According to LDA, GeTaNbO6 [P4_2nm] (remark: doubtful: it includes the strain energy of another functional's geometry) has an E_form of -2.66 eV per atom.

According to PBEsol, zinc-blende InAs [F-43m] (ε_biax = -4.5% in the (001) plane, all other strains zero) has a lowest q = 0 optical phonon frequency ν_opt (minus sign if imaginary) of 233.2 cm-1.

According to SevenNet-0 (machine-learned potential), GdRu2Ge2 [I4/mmm] (+0.5% biaxial strain in the (001) plane) has an average volume per atom of 18.4 A^3/atom.

At the PBE level, Pb3S2Te [I4/mmm] shows an average volume per atom of 30.0 A^3/atom.